| crystal | space group | system | method | remark | substitutional energy [eV] |
|---|---|---|---|---|---|
| Sr2NiCuSb2 | P-6m2 | cobalt incorporated on the nickel sublattice, 1 in 4 | optPBE-vdW | doubtful: it includes the strain energy of another functional's geometry | 0.77 |
| RuB2 (ruthenium diboride) | Pmmn | aluminum incorporated on the boron sublattice, 1 in 16 | PET-OMat-S (machine-learned potential) | - | 1.90 |
| δ-tungsten mononitride | P-6m2 | titanium incorporated on the tungsten sublattice, 1 in 18 | HSE06 | - | -4.77 |
| trirutile WV2O6 | - | manganese incorporated on the vanadium sublattice, 1 in 8 | HSE06 | doubtful: it includes the strain energy of another functional's geometry | 2.89 |
| Hf3Ru4Ge | Pmmm | As substituting for Ge, 1 in 4 | optB88-vdW | doubtful: it includes the strain energy of another functional's geometry | 0.48 |
| WSn3S5Se3 | Cm | phosphorus incorporated on the sulfur sublattice (site 1 of 3), 1 in 10 | PET-OMat-S (machine-learned potential) | - | 1.39 |
| Al6C3N2 | R-3m | Re substituting for Al (next to 1 N), 1 in 24 | r2SCAN+D3(BJ) | - | 4.29 |
| Sc3Ni7P4 | C2/m | Cu substituting for Ni (site 2 of 4), 1 in 14 | SevenNet-l3i5 (machine-learned potential) | - | 0.67 |
| Heusler FeCo2Ge | Fm-3m | molybdenum incorporated on the iron sublattice, 1 in 8 | PBEsol | - | 0.89 |
| Lu2ScAlO6 | R3 | lead incorporated on the scandium sublattice, 1 in 4 | BEEF-vdW | doubtful: it includes the strain energy of another functional's geometry | 7.60 |
| La6Ru2Zn | C2/m | aluminum incorporated on the zinc sublattice, 1 in 4 | SOGGA | doubtful: it includes the strain energy of another functional's geometry | -0.07 |
| beta-TaNO | P21/c | Hf substituting for Ta, 1 in 8 | MS2 | doubtful: it includes the strain energy of another functional's geometry | 0.03 |
| HfRu2Ge | Fm-3m | lead incorporated on the germanium sublattice, 1 in 8 | HSE06 | - | 1.82 |
| In5Ga2As7 | Cm | cadmium incorporated on the indium sublattice (site 4 of 5), 1 in 15 | PBEsol | - | 0.74 |
| MnTiVSe4 | P1 | magnesium incorporated on the titanium sublattice, 1 in 4 | r2SCAN | - | 1.09 |
| LiNbO3-type magnesium titanate | R3c | hydrogen incorporated on the oxygen sublattice, 1 in 24 | vdW-DF-C09 | doubtful: it includes the strain energy of another functional's geometry | 5.54 |